D022 Pd<sub>3</sub>Ta was studied in r2SCAN, where its 5d-projected electron count per Ta site in the occupied bands equals 3.7, its occupied Ta 5d band centre relative to E<sub>F</sub> equals -3.26 eV, its 4d-projected electron count per Pd site in the occupied bands equals 9.2 and its occupied Pd 4d band centre relative to E<sub>F</sub> equals -3.63 eV. Sb-121 Moessbauer spectrometry of orthorhombic CsLi<sub>2</sub>Sb [Pmmn] was studied in r²SCAN+rVV10, where its antimony isomer shift referenced to InSb equals 1.68 mm/s, its Sb quadrupole coupling constant equals -2.66 mm/s, its principal EFG component V<sub>zz</sub> at the Sb site equals 6.07 ×10²¹ V/m² and its EFG asymmetry parameter η at the Sb site equals 0.49.